Calculated properties

Ni impurity at the hcp Ru (20-21)[1-210] symmetric tilt GB, dopant on Ru site, 4.18 dopant atoms/nm²
functional: r²SCAN
shortest Ni–Ru interatomic distance: 2.34 Å
min. Ni-Ni interatomic distance, d_min: 2.70 Å
q_Bader(Ni solute): 0.00 e
Δδ_n (normal expansion, relative to clean GB): -0.09 Å